Calculated properties

rutile GeO2 [P42/mnm], Ni on Ge's site, net spin 1 μB at charge -1 and 2 μB at charge -2; DD-r²SCAN (remark: a lower electronic state was found; such values missed their lab check); spectral width of the emission at T = 0 K (e⁻ capture, initial q = -1) 0.71 eV; emission bandwidth at 0 K for hole capture by a center of charge -2 0.63 eV
Pt [Fm-3m, No. 225], substitutional Sc (Pt site) at the 1/2⟨110⟩ dislocation of 60° character, slip vector 1/2⟨110⟩ on (111), line sense along ⟨110⟩, one defect per 8.3 Å of dislocation length; RPBE on PBEsol geometries (remark: the same calculation in r2SCAN missed its lab check in other metals); defect–dislocation interaction energy, with attraction counted as positive 0.16 eV